{"formula": "W(NtBu)2(NMe2)2 adsorbed on fluorinated rutile SnO2(110), with 4.7 terminal F and 4.7 bridging F per nm²", "case": "molecularly adsorbed at 0.58 per nm²", "xc": "r2SCAN+rVV10", "remark": "the gap nearly closes, so it's sensitive to the cell and method", "non-local dispersion part of the adsorption energy [eV]": -0.93}
{"formula": "MoCl5 adsorbate on the unpassivated Ta-terminated θ-TaN(0001) surface", "case": "coverage 1.12 per nm², reacted: split into MoCl2 (on Ta) and 3 × Cl (on Ta), 3 Mo-Cl bonds opened", "xc": "r2SCAN+rVV10", "remark": "the surface is metastable, as it has a lower form", "non-local dispersion part of the adsorption energy [eV]": -1.00}
{"formula": "aniline adsorbed on fluorinated rutile GeO2(110), with 5.6 terminal F and 5.6 bridging F per nm²", "case": "molecularly adsorbed at 0.93 per nm²", "xc": "r2SCAN+rVV10", "remark": "the gap nearly closes, so it's sensitive to the cell and method", "non-local dispersion part of the adsorption energy [eV]": -0.40}